PET-OMAD-S (machine-learned potential) run on CsTiO6Cl (space group P312), +1.2% biaxial strain in the (0001) plane finished: energy relative to the unstrained structure = 3.310 meV atom⁻¹, mean in-plane stress (negative in compression) = 2.868 GPa
PBEsol run on SiC3O8 (space group C2) finished: volume = 8.7 Å³/atom
r2SCAN run on tetragonal BaAgSeF (space group P4/nmm, no. 129) finished: volume = 22.5 Å³/atom
MACE-MPA-0 (machine-learned potential) run on Sr2Pd2Ag (space group Immm), +1.5% shear strain between [010] and [100] finished: energy relative to the unstrained structure = 0.516 meV atom⁻¹, shear stress τ = 0.439 GPa